[RPBE//rev-vdW-DF2] Si-terminated HfSi(210) (lattice constants b < c < a) with adsorbed SiHBr₂ (remark: the same calculation in rev-vdW-DF2 missed its lab check; some starts fell apart, so it may be short-lived): formation energy taking HBr(g), SiH₄(g) and H₂(g) as reference states = -2.31 eV
[r2SCAN] O₂_i molecule in a-In-Ga-Zn-O at an In:Ga:Zn atomic ratio of 2:1:3, at a site beside a void where it rests at charge 0 as a triplet O2 molecule, with O bonded to Zn at 2.29 Å, and O bonded to In at 2.55 Å, Fermi level at the conduction band minimum, against O2 gas (remark: a learned potential made the glass; not checked against measurements, and a related check on crystals missed; without dispersion; one site in one model): charged-state formation energy (q = 0) = 1.98 eV, charged-state formation energy (q = -1) = 1.18 eV
[HISS] amorphous InGaZnO₄ (quenching rate = 3 K/ps) containing one interstitial O₂ molecule, vs. gas-phase O₂, Fermi level set to the CB edge, site by a void, relaxed structure for q = 0: triplet O₂, zero metal coordination on each O (remark: a learned potential made the glass; not checked against measurements, and a related check on crystals missed; without dispersion; one site in one model): charged-state formation energy (q = 0) = 1.25 eV, charged-state formation energy (q = -1) = 0.00 eV, charged-state formation energy (q = -2) = -0.82 eV
[rev-vdW-DF2] BHF on the (110) surface of molybdenum (remark: this method missed its lab check): formation energy taking BH₃(g), HF(g) and H₂(g) as reference states = -3.08 eV
[HISS] O vacancy near the amorphous HfO₂/amorphous In₃GaZn₂O₈ interface, 1.7 Å from interface 1 in a-In₃GaZn₂O₈, coordinated by 1 Ga, 2 In and 1 Zn, EF at the a-In₃GaZn₂O₈ VBM, chemical potential referenced to O₂ molecules (remark: one site in one model; a nearby site is lower; a lower state of another sort isn't counted; a lower structure may be missing; not checked against measurements): ΔHf (q = +2) = -0.32 eV
[rev-vdW-DF2] SiFI adsorbate on Ru/Si-terminated RuSi(110) in the CsCl structure (remark: this method missed its lab check): formation energy ΔEf with respect to gaseous HF, SiH₄, HI and H₂ = -3.06 eV
[RPBE//rev-vdW-DF2] CH2NH2 adsorbed on Si-terminated CoSi2(111) (remark: the same calculation in rev-vdW-DF2 missed its lab check): formation energy taking CH₄(g), NH₃(g) and H₂(g) as reference states = 1.58 eV
[HSE06 (relaxed in HSE06)] F on O's site in amorphous Ga2O3, at an O site originally bonded to Ga at 1.83 Å, Ga at 1.90 Å, Ga at 1.93 Å, Fermi level at the conduction band minimum, against ½F2 and ½O2 (remark: a learned potential made the glass; not checked against measurements; one site in one model): charged-state formation energy (q = +1) = 0.67 eV
[optB88-vdW//rev-vdW-DF2] OH adsorbate on the Ni/Si-terminated NiSi(111) facet (remark: the same calculation in rev-vdW-DF2 missed its lab check): ΔEf [H₂O(g)/H₂(g) reference] = -1.45 eV
[rev-vdW-DF2] Ru(cyclo[C(CH(CH2)(CH3))CHCHC(CH3)CHCH]) adsorbed on Ru(10-15) (remark: this method missed its lab check): formation energy with Ru(s), CH₄(g) and H₂(g) as reference states = 6.21 eV
[optB88-vdW//rev-vdW-DF2] H adsorbed on the Al/Ni-terminated (110) surface of NiAl with 8.5 preadsorbed O atoms per nm², surface cell area 0.94 nm² (remark: the same calculation in rev-vdW-DF2 missed its lab check on clean surfaces): formation energy E_f with respect to gaseous H₂ = 0.05 eV, change in E_ads with respect to the pristine surface (positive = less strongly bound) = 0.30 eV
[rev-vdW-DF2] Al(CH3CH(CH3)O) adsorbed on Al-terminated Al3Ti(110) (remark: this method missed its lab check): E_f (vs. Al(s), CH₄(g), H₂O(g), H₂(g)) = 0.69 eV